rhombohedral (R3m) InGaZnO₄ in which 6.25% of the Ga is replaced by Ce ([Ce] = 7.7×10²⁰ cm⁻³), crystal with Ga and Zn in separate layers, periodic array of neutral dopants, at the undoped r2SCAN lattice, no spin-orbit coupling by TASK on r2SCAN geometries (remark: not checked against measurements; its carriers are neither clearly free nor bound) → mean energy of the second-lowest majority-spin Ce f level in the conduction band (above the valence band edge) 3.79 eV, bottom of the second-lowest majority-spin Ce f level in the conduction band (above the valence band edge) 3.23 eV, top of the second-lowest majority-spin Ce f level in the conduction band (above the valence band edge) 4.07 eV, filling of the second-lowest majority-spin Ce f level in the conduction band 0.0 %, share on Ce of the second-lowest majority-spin Ce f level in the conduction band 93 %
α-Ga2O3 (R-3c) with Ce on 3.12% of the Ga sites (1.3×10²¹ cm⁻³), periodic array of neutral dopants, at the undoped r2SCAN lattice, no spin-orbit coupling by r²SCAN (remark: not checked against measurements; dopant states pin the Fermi level, so the carrier count is an estimate; the valence band edge is ill-defined) → mean energy of the second-lowest majority-spin Ce f level in the conduction band (above the valence band edge) 5.33 eV, bottom of the second-lowest majority-spin Ce f level in the conduction band (above the valence band edge) 5.25 eV, top of the second-lowest majority-spin Ce f level in the conduction band (above the valence band edge) 5.46 eV, filling of the second-lowest majority-spin Ce f level in the conduction band 0.0 %, share on Ce of the second-lowest majority-spin Ce f level in the conduction band 90 %